{"compound": "titanium rhodium antimonide Ti6RhSb", "space_group": "Pm-3, no. 200", "method": "DFT (PBE)", "density [g/cm³]": 6.34, "energy above competing phases [meV/atom]": 27, "cohesive energy [eV/atom]": 5.41, "states at Fermi level [per eV per atom]": 1.26}